non-crystalline ZnSnO3, reaction Sn-O + HF → Sn-F + H-O of one molecule with one Sn-O bond, reacting bond 2.03 Å, picked for a low product, attacked Sn CN(O) = 5, leaving O CN(Sn) = 3, angles to the bond 114°/144°, in the product
functional: r2SCAN+rVV10
remark: a learned potential made the glass; other bonds change too; the molecule splits at another bond first; the attacked bond doesn't fully break
Bader charge on the attacked Sn atom: 2.55 e
atoms-in-molecules (AIM) net charge of the leaving oxygen: -1.34 e
Bader charge of the fluorine from the molecule: -0.79 e
Bader charge on the transferred H atom: 0.67 e